ordered ZnS0.8Te0.2 (No. 119)
functional: GGA-PBE
CBM effective mass: 0.14 m0

rucklidgeite (Bi2PbTe4) (No. 166), two-dimensional crystal, 2 layers
functional: optB88-vdW
CBM effective mass: 0.10 m0

BaSrTiSnO6 (Pmmm)
functional: LAK
remark: doubtful
CBM effective mass: 1.80 m0

Na3O4Sb (No. 13)
functional: LAK
CBM effective mass: 0.39 m0

LuScNi2Sb2 (R3m)
functional: GGA-PBE
remark: doubtful: the gap is so narrow that the bands may be inverted
CBM effective mass: 0.77 m0

Pt3S4Se2, two-dimensional crystal
functional: r2SCAN meta-GGA
CBM effective mass: 0.37 m0

InO3Sc (No. 161)
functional: GGA-PBEsol
CBM effective mass: 0.39 m0

MgO3Si (No. 12)
functional: r2SCAN+D3(BJ)
CBM effective mass: 0.40 m0

Hf2Zr3S10 (C2/m)
functional: PBE+D3(BJ)
remark: doubtful: differences from other cells or methods may come from unequal k-meshes, smearings or other settings
CBM effective mass: 0.59 m0

beta-O2Te (No. 61), two-dimensional crystal, 1 layer
functional: r2SCAN meta-GGA
CBM effective mass: 0.53 m0

LuO7ScSi2 (No. 5)
functional: GGA-PBEsol
CBM effective mass: 2.03 m0

GeSb2Se2Te2 (No. 160)
functional: TPSS
CBM effective mass: 0.14 m0